Calculated properties

Calculations on CsRb<sub>2</sub>ReO<sub>4</sub> in I-4 ((001)-plane biaxial strain: +0.8%) with GGA-PBEsol yield a total (electronic + ionic) dielectric constant of 9.4. With rVV10, we obtain for CuAu-ordered copper aluminum diselenide a lowest Γ-point phonon frequency excluding acoustic modes (imaginary reported as negative) of 17.05 cm^-1. With r²SCAN+rVV10, we obtain for Sn<sub>2</sub>S<sub>2</sub>SeTe in P3m1 (lattice parameters set to Ti<sub>2</sub>S<sub>2</sub>SeTe values) (remark: without LO-TO splitting) a highest optical phonon frequency at Γ of 372 cm^-1. Calculations on Ca<sub>2</sub>Rh<sub>3</sub>Ni in R-3m (uniaxial [1-100] strain of -1%) with HSE06 hybrid DFT yield an electronic DOS in a window of about ±0.2 eV centered on the Fermi energy of 0.572 states/eV per atom, a strain energy E<sub>s</sub> of 0.767 meV per atom and a uniaxial tensile stress (negative in compression) of -1.489 GPa.